Task: estimate the a tunnelling model on HSE06 + spin-orbit coupling result for sample 4 of the interface between amorphous Ti0.62(Si,Ge)0.38 and the underlying Si0.5Ge0.5 with Ga-for-Ge substitution in the film (site 6, adjacent to 7 Ti and 2 Si).
Answer: base-10 logarithm of the contact resistivity in Ω·cm² -8.88

Q: What does kinetic Monte Carlo on BEEF-vdW (Quantum ESPRESSO) give for oxygen on Os(0001), after 1000 L of O2 at 250 K?
A: The surface coverage of O atoms is 0.70 ML.

Q: What does r2SCAN (our DFT code) give for the -4.9%-strained Ni/Cu/Ru(0001) surface (one Ni layer) with adsorbed oxygen (remark: may be unconverged)?
A: The adsorbate-induced work function change at 1/4 ML is 0.74 eV.

Task: estimate the PET-MAD (a learned potential) result for nitrogen diffusion via the O-Si⁴⁺-S path with sulfur replacing oxygen at the Si(111)/SiO2 interface (model A, around site 10, Si-O-Si bond angles of 133° and 122°).
Answer: reaction energy ΔE for the diffusion step -1.71 eV and migration barrier height ΔEm 1.74 eV

Task: estimate the r2SCAN (our DFT code, on a learned potential's structure, coarse mesh) result for a Σ5(210) grain boundary in Rh with S at interstitial site 1 and substitutional Si at the tight site.
Answer: segregation energy per defect -1.17 eV and grain boundary formation energy -0.856 J/m2

Task: estimate the PET-MAD (a learned potential) result for a Σ = 13 (510) molybdenum grain boundary with C inserted in cavity 1 and a second C in place of the loosely packed Mo atom.
Answer: segregation energy per defect -0.309 eV, grain boundary formation energy 1.29 J/m2 and grain boundary expansion 0.965 Å

Task: estimate the PET-MAD (a learned potential) result for silicon moving by the Si(0)-Si(3+)-O route at the boundary of SiO2 with (110)-oriented silicon (entry 72 of model C, Si-Si length 2.43 Å, Si-O-Si angle 153 deg) at a strain of -5.0%.
Answer: defect formation energy relative to the atom in c-Si 3.12 eV and migration barrier height ΔEm 0.158 eV

Task: estimate the HSE06 (VASP, unrelaxed) result for P for Si in plane 5 (site 3, with 4 Si as neighbours) at a contact of amorphous Ti0.50Si0.50 on Si, wide sample 3.
Answer: energy change on segregation from the bulk -0.353 eV and change in electron Schottky barrier height -0.383 eV

Task: estimate the r2SCAN (our DFT code, free layers: 2, layers: 4, spin orbit: False) result for O on 2 ML Pt/Al(111).
Answer: energy of adsorption of oxygen at 1/4 ML surface coverage -1.43 eV, adsorbate-induced work function change at 1/4 ML -0.01 eV and frequency of the oxygen vibration normal to the surface at 1/4 ML coverage 440 1/cm

Task: estimate the PET-MAD (a learned potential) result for the As atom moving along the interfacial Si(II)–O–Si(IV) linkage (across 27, 160° Si–O–Si angle) in Si(001)/SiO2 with interface roughness.
Answer: defect formation energy relative to the atom in c-Si 3.82 eV and migration barrier height ΔEm 0.833 eV

Task: estimate the PET-MAD (a learned potential) result for Ga diffusion via the O–Si⁴⁺–O path around site 29 (∠Si–O–Si = 143° and 157°) in Si(110)/SiO2 interface model A at a strain of -1.2%.
Answer: defect formation energy relative to the atom in c-Si 3.61 eV and reaction energy ΔE for the diffusion step -2.97 eV

Task: estimate the CCSD(T) at the basis limit result for the elimination of CF2 from (H3C)2(H3SiO)Si-CF3.
Answer: barrier 1.540 eV and ΔE_rxn 0.591 eV

Task: estimate the the mean of r2SCAN and BEEF-vdW result for O2 on O/Ir(111) (3/8 ML O*, adjacent to the pair).
Answer: ΔE‡(O2 dissociation) 0.25 eV, O2 dissociative adsorption energy E_ads -1.69 eV and Φ before O2 adsorption 6.06 eV

Q: What does r2SCAN (our DFT code, free layers: 2, layers: 4) give for O/Re/Re/V(110) at +3% strain?
A: The energy of adsorption of oxygen at 1/4 ML surface coverage is -3.94 eV and the adsorption energy E_ads of the O added between 1/4 and 1/2 ML is -3.20 eV.

Q: What does HSE06 (PySCF) give for the pathway for Al(SiH3) insertion into the H3Si-OH bond?
A: The complex binding energy is 45.28 kJ/mol, the energy of the insertion transition state relative to the free reactants is -12.53 kJ/mol and the energy change of the reaction is -182.75 kJ/mol.

Q: What does DFT (r2SCAN) give for a Σ = 11 (113) grain boundary in rhodium modeled in a 2-fold cell with an interstitial nitrogen impurity at site 1?
A: The segregation energy per defect is -0.427 eV, the grain boundary formation energy is 0.217 J/m2, the grain boundary expansion is 0.336 Å and the grain boundary specific resistivity is 0.2901 fΩ m².